initially clean Si(100)-p(2×2) (asymmetric dimers) with 13.5 H/nm² added, recoil ejection of SiH3 from the surface, T = 0 K, supercell area 1.18 nm², outward normal recoil of the whole SiH₃ species, with its Si atom 0.90 Å deeper than the topmost atom and 1 Si–Si bond to the surface by r2SCAN molecular dynamics (remark: this method missed its lab check on differences between elements' cohesive energies; the threshold for a recoil of one of its atoms alone could be quite different) => threshold recoil energy 3.76 eV, ratio of the threshold recoil energy to the frozen-atom removal energy 1.28